First-principles data

Al₂O₃ on InGaZnO₄ (both amorphous), Zn atom (bonded to 3 O at 1.92 to 2.22 Å and 1 Ga at 2.45 Å; 1.6 Å from the defect's centre; 0.7 Å into the amorphous InGaZnO4 from the interface) at an O vacancy (charge 0; 0.2 Å into the amorphous InGaZnO4 from the interface) in a stack
functional: r2SCAN ΔSCF on HSE06 geometries
remark: atoms' shifts narrowly missed their lab check; one small model of the interface
core-level Zn 2p binding-energy shift (relative to the mean line inside the amorphous InGaZnO4 without the defect): -0.33 eV

amorphous 3:2:1 indium-gallium-zinc oxide, Zn atom (neighbours O at 1.94, 1.99, 2.08 and 2.17 Å; H at 1.85 Å; nearest metal In at 3.08 Å; 1.85 Å from the defect) at interstitial H (charge -1; as H on metal; nearest metals Zn at 1.8 Å, In at 1.9 Å, Ga at 2.6 Å, Ga at 3.0 Å and In at 3.0 Å)
functional: r2SCAN ΔSCF
remark: not checked against measurements; a learned potential made the glass; usually not the lowest form at this charge; without the cell's charged background, about 0.2 eV higher per unit of positive charge
core-level Zn 2p binding-energy shift (relative to its element's mean in the defect-free film): -0.14 eV